Calculated properties

## Y_W in a-Ta40W35Si25, arithmetic mean over sites
RPBE on r2SCAN geometries results
remark: not checked against measurements; a learned potential made the glass; only 2 sites gave a value
substitutional energy with respect to bulk yttrium and bulk tungsten: 1.31 eV

## Hf (P63/mmc), Pd migration by the vacancy mechanism, on Hf's site, paired with a vacancy of Hf
PBEsol on r2SCAN geometries results
remark: the same calculation in r2SCAN missed its lab check on differences between solutes
Q with thermal equilibrium vacancies: 3.06 eV
activation energy of diffusion at a fixed vacancy concentration: 0.71 eV

## the reaction Ni(CH2CHCH2)2* → Ni(CH2CHCH2)(CH2CCH2)* + H* on Si-terminated NiSi2(111) precovered with 7.8 H per nm², 1.15 nm² cell
rev-vdW-DF2 results
remark: this method missed its lab check on clean surfaces' barriers; the layer rearranges into a higher form than its reference, and a lower one may exist; the barrier may be too low, as DFT didn't follow the whole path
transition-state energy relative to the adsorbed reactant: 1.45 eV
transition-state energy relative to the gas-phase reactant: -0.15 eV
coverage-induced shift of the transition-state energy from its clean-surface value, both relative to the gas phase: 1.33 eV

## hafnium oxide (HfO2), lattice O atom given an initial recoil energy, baddeleyite, monoclinic angle β = 99°, a < b < c, 3 Hf nearest neighbours, 192-atom box at 0 K, PKA kicked along [0.28 -0.91 -1], 45° off the direction to a bonded neighbour, path passing 0.3 Å from the O atom 2.5 Å in front
r2SCAN molecular dynamics results
remark: this method missed its lab check in oxides; the pseudopotentials are a few % off in the closest collision; from the kinematics of one head-on collision with a free atom
lowest H ion impact energy that can deliver the threshold recoil for any residual damage: 168 eV
lowest He ion impact energy that can deliver the threshold recoil for any residual damage: 58.4 eV
lowest B ion impact energy that can deliver the threshold recoil for any residual damage: 38.9 eV
lowest F ion impact energy that can deliver the threshold recoil for any residual damage: 37.7 eV
lowest Ar ion impact energy that can deliver the threshold recoil for any residual damage: 45.8 eV
lowest As ion impact energy that can deliver the threshold recoil for any residual damage: 64.5 eV

## otherwise bare Si(001)-2×1, band of the symmetric Si-H stretch of SiH2 bonded to two Ge (one mode per cell) at the reacting site before the step SiH2* → SiH* + H* (bridging neighbouring atoms of two dimers in one row (Ge and Ge)), lateral cell size 2.4 nm²
r2SCAN+rVV10 results
remark: not checked against measurements
IR band intensity per simulation cell (electric field along the surface normal): 37 km/mol

## rock salt-type ZnO:Li,Al (4.17% Li, 4.17% Al, relative to all cations), σ = 0, single SQS configuration, Zn44Li2Al2O48
DFT (r2SCAN) results
remark: the same calculation in HSE06 missed its lab check
calculated Eg (counting any defect levels): 1.73 eV

## GaAs(110) slab, initially bare, with Br surface coverage of 11.8 atoms per square nanometre, lateral cell area of 1.35 nm²
r2SCAN+rVV10 results
remark: a rebuilt layer, which a real surface needn't reach; from a provisional projection
baseline mean ICOHP per surviving Ga–As back bond, prior to modification, surface Ga that goes on to bond 1 added Br: -5.01 eV
avg. ICOHP (Ga–As back bonds, intact), after modification, surface Ga bound to 1 added Br: -5.10 eV

## amorphous In-Ga-Zn oxide (In:Ga:Zn = 2:1:3), O atom (bonded to 3 In and 1 Zn; to 2 In and 2 Zn without the defect; 3.85 Å from the defect) at interstitial H (charge -1; as H on metal; nearest metals Zn at 1.7 Å, Zn at 1.8 Å, Zn at 1.9 Å, Ga at 3.5 Å and In at 3.5 Å)
HSE06 on r2SCAN geometries results
remark: such values missed their lab check; a learned potential made the glass; usually not the lowest form at this charge; includes a lasting rearrangement of the glass
C_Q(¹⁷O): -2.58 MHz

## theta-alumina, O vacancy neighboring a H interstitial defect, charge +1, at a 3-fold site of O, Cs symmetry, atom: the defect's H, with 3 Al as neighbours
DFT (r2SCAN) results
remark: the H fills the vacancy
ωE (stiffest axis, all other atoms clamped): 1522 cm-1
middle principal Einstein frequency of the atom with the rest of the lattice held fixed: 884 cm-1
Einstein wavenumber along the softest principal axis (all other atoms fixed): 870 cm-1

## SiOCN (amorphous, 11 at% H, model formula Si40O40N18C10H14), reaction Si-C + H2S → Si-SH + H-C of one molecule with one Si-C bond, at one 1.86 Å bond picked as typical, with the attacked Si bonded to 2 O, 1 N and 1 C, and the leaving C to 2 H and 2 Si at angles of 109°, 110° and 112° to the bond, at the transition state
r2SCAN+rVV10 results
remark: the glass is a bond-switching model
imaginary frequency ν‡ with the rest of the glass network frozen: 76 cm-1
d(Si–C) between the attacked and leaving atoms: 2.21 Å
distance between the attacked Si and the S of the molecule: 2.64 Å
distance between the attacking molecule's sulfur and the transferring hydrogen: 2.13 Å
internuclear distance r from the migrating H to the leaving-group C: 1.18 Å

## CuCl (110), ligand transfer Cl* + Htfac → tfac* + HCl (tfac = trifluoroacetylacetonate), which hands tfac to a top Cu atom (originally bonded to 3 Cl), lateral cell area of 1.60 nm²
r2SCAN+rVV10 results
remark: this method missed its lab check on barriers; includes a rearrangement after desorption; no saddle was found; the whole slab distorted, so it may not be the real surface
overall barrier height with desorption, max(Ej − Ei) for state j after state i: 2.09 eV

## B on C's site with added H near the interface of SiO2 on the polar faces of 4H-SiC, 3.8 Å into the 4H-SiC from interface 1, the Si face, (0001), of 4H-SiC against SiO2
DFT (r2SCAN) results
remark: one site in one model; the passivant doesn't stay bonded at the defect; the same calculation in HSE06 missed its lab check
thermodynamic transition level ε(0/-2) relative to the 4H-SiC valence band maximum: 2.43 eV

## bare Al(111), band of the rock of CH3 bonded to C (4 modes per cell) at the reacting site after the step Ru(dmbd)(CO)3 → Ru(dmbd)(CO)2* + CO* (dmbd = 2,3-dimethylbutadiene), 1.1 nm² cell
r2SCAN+rVV10 results
remark: such values missed their lab check in r2SCAN+rVV10; the product may have lower forms
intensity-weighted centroid of the harmonic frequencies: 1020 cm-1
harmonic wavenumber after deuteration (H → D): 837 cm-1

## Co diffusion along the Σ27 (115)[1-10] symmetric tilt grain boundary in fcc Cu
DFT-PBEsol results
remark: the same calculation in r2SCAN missed its lab check; may depend on the cell's width
activation energy in the easiest direction minus the bulk value: -0.87 eV
activation energy in the easiest direction minus the bulk value, plus the segregation energy: -0.82 eV

## OsAl (Pm-3m), interstitial Ar, most stable site, Ar next to 4 Al and 2 Os, host Os displaced off the lattice sites
DFT (r2SCAN) results
QTAIM atomic charge q(Ar): -0.49 e
argon atomic volume V from Bader partitioning: 13.2 Å^3

## disilicon dinitride oxide (Si2N2O) (Cmc21), P on the Si site, spin state with total moment 0 μB for defect charge +1 and 1 μB for defect charge 0
HISS results
remark: one charge is never the lowest (negative U); this method missed its lab check
donor level (+1/0) above Ev: 6.08 eV
donor level (+1/0) below Ec: 1.35 eV